Simulation summary

With LAK on r²SCAN geometries, we obtain for an In atom (bonded to 6 O; 2.48 Å from the defect) at interstitial H (charge +1; as a hydroxyl; nearest metals Ga at 2.4 Å, In at 2.5 Å, Ga at 2.5 Å, Ga at 2.8 Å and Ga at 3.0 Å) in amorphous In-Ga-Zn-O (In:Ga:Zn = 2:3:1) (remark: such values missed their lab check, which had only other elements; a learned potential made the glass; includes a lasting rearrangement of the glass) a QCC C_Q for In-115 of 201 MHz. Calculations on the etch step HF(g) → F (on 1 In) + H (on 1 As) (HF splitting its H-F bond, starting over In and As) on bare InAs(110) slab (computational cell spanning 1.57 nm² in the surface plane) with rev-vdW-DF2//r²SCAN+rVV10 (remark: not checked against measurements) yield a ΔE‡ relative to the adsorbed reactants of 0.39 eV, a TS energy relative to isolated reactants of -0.09 eV and a backward activation energy Ea,b of 0.24 eV. Calculations on a C atom (in C3H9Si; bonded to 3 H and Si; one of 3 alike) of reacted SiMe3Cl (split into C3H10OSi (with OH from the slab, with no bond to the surface) and Cl (on Zn)) on hydroxylated wurtzite ZnO(10-10) (OH_t 3.0 nm⁻², OH_br 3.0 nm⁻², H₂O 3.0 nm⁻²) (surface coverage 0.75 nm⁻²) with r²SCAN+rVV10 (remark: other products may be lower) yield a r(C-H) of 1.09 angstrom, a r(C-Si) of 1.86 angstrom and a z − z(top heavy atom of the adsorbate-free surface) of 2.2 angstrom. Calculations on a fluorine–magnesium defect pair (FO–MgHf) in ferroelectric orthorhombic HfO₂ (charge 0, spin 1/2, on the O site with 3 Hf at a mean 2.10 Å, about C1 symmetry, nucleus: Mg with 6 O at 2.08 to 2.30 Å and 1 F at 2.33 Å, part of the defect, 2.1 Å from the atom with the most spin) with DD-PBE0 on HSE06 geometries (remark: this charge is never the stable one; the electron may be partly the host's own; the isotropic part lacks core polarization) yield an isotropic part of the ²⁵Mg hyperfine tensor of 2.83 MHz and an anisotropic ²⁵Mg hyperfine coupling constant b (A∥ = a + 2b) of -0.24 MHz. With r²SCAN+rVV10//rev-vdW-DF2, we obtain for H2O adsorbed on Rh(211) precovered with 1.7 acac per nm² (1.78 nm² cell, acac: acetylacetonate) (remark: the same calculation in rev-vdW-DF2 missed its lab check on clean surfaces; the slab's lower magnetic state isn't used; the clean surface's cell may differ in width) a ΔΔE_ads vs. clean surface (positive = weaker binding) of -0.23 eV. With PBEsol on HSE06 geometries, we obtain for a chromium atom occupying an aluminum lattice site (CrAl) in wurtzite AlN (charge +2, spin 1/2, about Cs symmetry, nucleus: N with 1 Cr at 1.81 Å and 3 Al at 1.97 to 1.98 Å, 1.81 Å from the atom with the most spin) an isotropic part of the nitrogen-14 hyperfine tensor of -3.26 MHz, a ¹⁴N anisotropic hyperfine constant b (A∥ = a + 2b) of 2.43 MHz, an e²Qq/h (¹⁴N) of -0.81 MHz and a spin density integrated over the atom's Voronoi cell of 0.011 electrons. With binary-encounter-Bethe (BEB) theory on Hartree-Fock orbitals with an ωB97M-V threshold, we obtain for gaseous RhCp(vtms)(CO) (name: carbonyl(cyclopentadienyl)(vinyltrimethylsilane)rhodium) (remark: not checked against measurements) a maximum of the total ionization cross section σ_ion(E) for electron collisions of 34.5 Å² and an E(σ_max) for electron-impact ionization of 76 eV. Calculations on an intermediate of the gas-phase protolysis ScCp3 + N2H4 → Sc(NH2NH)Cp2 + CpH (singlet spin state, no reacting bonds other than H–N (old) and Sc–N (new)) with ωB97X-D3(BJ) yield a S_rel (298 K, 1 bar, separated reactants as zero) of -149.4 J/(mol K), a d(C–H) of the shorter extra bond linking the two reactants of 2.07 angstrom, a Mayer bond order of the shorter additional C-H bond between the two reactants of 0.12, a C···H separation in the longer of the additional bonds joining the reactants of 2.09 angstrom, a bond order (Mayer) of the longer extra carbon–hydrogen bond joining the two reactants of 0.16 and a Hirshfeld charge of the first reactant fragment of -0.27 e. Calculations on a nickel atom occupying a titanium lattice site (NiTi) in anatase TiO₂ (total spin moment of 1 μB in the -1 charge state and 2 μB in the -2 charge state) with DD-r²SCAN yield a charge-state transition level (-/2-) referenced to the VBM of 1.63 eV and a charge-state transition level (-/2-) under the CBM of 2.34 eV. Calculations on a gold atom occupying a tin lattice site (AuSn) in rutile SnO₂ (space group #136) (total spin moment of 0 μB in the +1 charge state and 1 μB in the 0 charge state) with DD-r²SCAN (remark: from an extrapolated curve; such barriers missed their lab check, and real ones can be far lower) yield an electron capture barrier Eb (classical, CCD, initial charge state q = +1) of 0.04 eV. With PBE0-D3(BJ)//ωB97X-D3(BJ), we obtain for the gas-phase reaction MoH2Cp2 + Si(NH2)(OSiH3)3 → MoH(NH2)Cp2 + SiH(OSiH3)3 (second reactant: a molecular model of an amino group on oxide; surface modeled: silicon oxynitride) (remark: not checked against measurements) a reaction enthalpy ΔHr (298 K) of 139.6 kJ/mol. With ωB97M-V/SMD//B3LYP-D4, we obtain for acid hydrolysis of the Si–O bond in Si(OH)₃-OTi(OH)₃ (titanium silicate cluster model) with H₃O⁺ in aqueous solution (3 additional explicit waters, etchant concentration 1 mol/L, associative mechanism, alternative to the lowest-energy path located) (remark: this method missed its lab check; the metal has fewer neighbors than in many solids, so may react far more easily than its film; the metal may hold too few waters; forms with a further bridge, which can be much lower, were left out) a Gibbs free energy barrier at 25 °C (largest rise from the reactants or any preceding minimum) of 59.2 kJ/mol. Calculations on a hafnium–vacancy defect pair (HfLa–VO) in hexagonal La₂O₃ (charge -3, spin 1, on the O site with 4 La at a mean 2.39 Å, about Cs symmetry, nucleus: Hf with 3 O at 2.04 Å, part of the defect, 3.44 Å from the atom with the most spin) with PBEsol on HSE06 geometries (remark: hardly checked against measurements for such a metal; the ground state is unsure; the isotropic part lacks core polarization) yield an isotropic hyperfine coupling constant of ¹⁷⁷Hf of -43.7 MHz and a dipolar ¹⁷⁷Hf hyperfine coupling constant T (A∥ = a_iso + 2T) of -2.46 MHz. Calculations on an arsenic–silicon defect pair (As_{Si}–Siᵢ) in diamond cubic Si (total magnetic moment 1 μB for q = +2 and 0 μB for q = +1, metastable configuration at q = +1) with r²SCAN (remark: one charge is never the lowest (negative U); it has rearranged away from the named sites; the pair isn't bound at some charges; such barriers missed their lab check, and real ones can be far lower) yield a Marcus activation energy for electron capture by the defect in charge state +2 of 0.19 eV, a classical barrier for hole capture at charge state +1 (configuration-coordinate diagram) of 0.01 eV and a Marcus barrier for hole capture in charge state +1 of 0.01 eV. With r²SCAN+rVV10, we obtain for the etch step (*O)2SiF2 + HF(g) → (*O)SiF3 + *OH (HF breaking the Si-O back bond; once the site has reacted with 1 HF) on amorphous SiO₂ surface with 1.4 free OH/nm² (Si site with initial bond lengths Si-F 1.58, 1.58 Å and Si-O 1.59, 1.61 Å, breaking the 1.59 Å bond, 1.45 nm² cell) (remark: this method missed its lab check on barriers; one patch of a glass that a learned potential made; one site of one small amorphous model; the surface is metastable, as it has a lower form) a ΔE‡ relative to the adsorbed reactants of 0.99 eV, a TS energy relative to isolated reactants of 0.43 eV and an overall barrier height (largest energy of any state relative to any preceding state) of 0.99 eV. Calculations on a single aluminum adatom on tungsten (110) subjected to 3% in-plane biaxial compression with GGA-PBEsol (remark: the same calculation in r2SCAN+rVV10 missed its lab check on metal adatoms) yield an adsorption energy relative to the free atom (negative = bound) of -4.100 eV. With optB88-vdW//rev-vdW-DF2, we obtain for the reaction Si3H8* → SiH3SiH2SiH2* + H* on Si-terminated tetragonal MoSi2(112) precovered with 3.6 (Cp) per nm² (1.65 nm² of surface per periodic cell) (remark: the same calculation in rev-vdW-DF2 missed its lab check on clean surfaces' barriers; the layer rearranges into a higher form than its reference, and a lower one may exist; the search may have missed a lower arrangement of the layer; the clean surface's cell may differ in width; it binds differently on the clean surface) a change in transition-state energy from the clean surface, with both energies relative to the gas of 0.86 eV. With DD-RSH-CAM, we obtain for a platinum atom occupying an aluminum lattice site (PtAl) in Al₇BN₈ (space group #8) (ordered alloy, Wyckoff position 4b, coordinated by 4 N at an average distance of 1.90 Å) (remark: spin-orbit coupling matters here, and is left out; less sure for a partly filled d or f shell; a charge may not be stable) a charge-state transition level (3+/2+) referenced to the VBM of 1.30 eV, a charge-state transition level (3+/2+) under the CBM of 4.59 eV, a charge-state transition level (2+/+) referenced to the VBM of 1.34 eV and a charge-state transition level (2+/+) under the CBM of 4.56 eV. With transition-state theory with Eckart tunneling on ωB97M-V//ωB97X-D3(BJ), we obtain for the homogeneous gas reaction in which WO₂Cl₂ and SiF₄ swap ligands to yield WO₂ClF and SiClF₃ (remark: not checked against measurements) a log₁₀ reaction probability per collision (100 °C, high-pressure limit) of -19.2, a log₁₀ reaction probability per collision (200 °C, high-pressure limit) of -16.2, a log₁₀ reaction probability per collision (300 °C, high-pressure limit) of -14.3 and a log₁₀ reaction probability per collision (400 °C, high-pressure limit) of -12.9. With r²SCAN on HSE06 geometries, we obtain for Ti on Zr's site next to a vacancy of O in monoclinic ZrO2 (space group P21/c) (charge -1, spin 1/2, on the O site with 3 Zr at a mean 2.09 Å, about C1 symmetry, nucleus: O with 2 Zr at 2.03 to 2.12 Å and 1 Ti at 2.04 Å, 2.04 Å from the atom with the most spin) (remark: the sign means little, as η is near 1) a nuclear quadrupole coupling constant of ¹⁷O of -0.58 MHz. Calculations on B trapped at a vacancy of N in ZrN (space group Fm-3m) (B next to 6 Zr) with PBEsol on rescaled r²SCAN geometries (remark: not checked against measurements) yield a binding energy of interstitial boron to the vacancy excluding ZPE (positive for attraction) of 4.61 eV and an energy released when the vacancy captures an interstitial B atom (positive if exothermic, with r²SCAN zero-point correction) of 4.62 eV. With HSE, we obtain for a carbon atom occupying an oxygen lattice site (CO) in rock-salt MgO (total spin moment of 0 μB in the +6 charge state and 1 μB in the +5 charge state) (remark: it has rearranged away from the named sites; one charge is never the lowest (negative U); an unsure charge correction) a charge-state transition level (6+/5+) referenced to the VBM of 0.06 eV and a charge-state transition level (6+/5+) under the CBM of 6.48 eV. Calculations on the aqueous cleavage of the Ge-H bond of GeH2(SiH3)-H (a cluster model of SiGe) by NH2O⁻ (3 further explicit waters, etchant at 1 mol/L, associative path) with LC-ωPBE-D3(BJ)/SMD//B3LYP-D4 (remark: this method missed its lab check; in ωB97M-V/SMD it lies below a neighboring minimum, so is no barrier from that side) yield a ΔG‡(TS1) vs. separated reactants (Ge–O formation, 25 °C) of 81.4 kJ/mol. Calculations on the decomposition of surface-bound CH₂CHC to surface-bound CHCHC and hydrogen adatom on Ir(100) with harmonic transition-state theory on r²SCAN+rVV10//rev-vdW-DF2 (remark: the same calculation in rev-vdW-DF2 missed its lab check on barriers) yield a 200 °C forward rate constant, log10(k/s⁻¹) of 8.4, a 300 °C forward rate constant, log10(k/s⁻¹) of 9.2, a 400 °C forward rate constant, log10(k/s⁻¹) of 9.8 and a common logarithm of the rate constant of the back reaction in s⁻¹ per site, at 300 °C and unit coverages of 6.0.